{"formula": "TiSiO4", "sg": "Cmmm", "case": "(010) surface, 15.6 Å film", "xc": "LDA", "E_vac − E_VBM [eV]": 7.80}
{"formula": "ordered InP0.5Sb0.5", "sg": "R3m", "case": "neutral vacant Sb site (site 1 of 2), supercell size: 32 atoms", "xc": "PBEsol", "mean outward displacement of first-shell atoms from the defect site [Å]": -0.444, "maximum host-atom displacement [Å]": 0.668}
{"formula": "ordered W0.5Mo0.5Te2", "sg": "P-6m2", "case": "In-for-W substitution, 1-in-4 replacement", "xc": "PET-OMat-S (machine-learned potential)", "remark": "doubtful: it includes the strain energy of another functional's geometry", "substitutional energy [eV]": 2.01}
{"formula": "CGeSi2", "sg": "P3m1", "case": "B-for-C substitution (site 2 of 2), x_B = 25%", "xc": "PBEsol", "D(E) averaged from about 0.4 eV below to about 0.4 eV above E_F [states/eV per atom]": 0.153}
{"formula": "MoSeTe", "sg": "Pnma", "case": "2D sheet, 3 ML", "xc": "LDA", "cleaving energy [J/m2]": 0.37}
{"formula": "Li3NaO4Pb", "sg": "P-1", "xc": "PBEsol", "incompressibility [GPa]": 72}
{"formula": "AlGa2P3(100) surface", "sg": "I-4m2", "case": "t_film = 3.9 Å", "xc": "PBE+D3", "E_vac − E_VBM [eV]": 5.74}
{"formula": "B1 BaS(001) surface", "case": "t_film = 12.9 Å", "xc": "r²SCAN", "E_vac − E_VBM [eV]": 4.37, "lab value": "BaS (cubic, Fm-3m): ionisation energy = 4.9 eV (298 K, photoelectric threshold)"}
{"formula": "BiIn2", "sg": "P6_3/mmc", "xc": "r2SCAN+D4", "D(E) averaged from about 0.4 eV below to about 0.4 eV above E_F [states/eV per atom]": 0.426}
{"formula": "rutile VO2", "sg": "P42/mnm", "case": "(100) surface, 6.9 Å film", "xc": "LDA", "magnetic moment [μ_B/atom]": 0.32}
{"formula": "ordered Sc0.8In0.2N(110) surface", "sg": "I4/mmm", "case": "t_film = 6.8 Å", "xc": "PBE", "surface energy γ [J/m2]": 1.05}
{"formula": "spinel N4Sn3", "sg": "Fd-3m", "case": "neutral vacant Sn site (4-fold site), supercell size: 28 atoms", "xc": "mBJ", "total magnetic moment per cell [Bohr magnetons]": 4, "largest local spin magnetic moment μ_spin [Bohr magnetons]": 0.621}
{"formula": "white tin (Sn)", "case": "substitutional Pb dopant, x_Pb = 3.12%", "xc": "r²SCAN", "D(E) averaged from about 0.4 eV below to about 0.4 eV above E_F [states/eV per atom]": 0.456}
{"formula": "Mo4W2CoIr", "sg": "Pm", "xc": "PBE", "crystallographic density D_x [g/cm³]": 13.69, "mean nearest-neighbor separation [Å]": 2.525, "lattice constant a [Å]": 4.967, "unit cell dimension b [Å]": 4.929, "c-axis lattice parameter [Å]": 4.967, "lattice angle β of the conventional cell [°]": 90.02}
{"formula": "baddeleyite-type O2Ti(001) surface", "case": "t_film = 12.3 Å", "xc": "MACE-MPA-0 (machine-learned potential)", "surface energy γ [J/m2]": 0.41, "lab value": "O2Ti (rutile, P42/mnm): mean surface energy = 2.2 J/m² (surface enthalpy)"}
{"formula": "SZr(110) surface", "sg": "P4/nmm", "case": "t_film = 7.7 Å", "xc": "SevenNet-0 (machine-learned potential)", "surface energy γ [J/m2]": 0.41}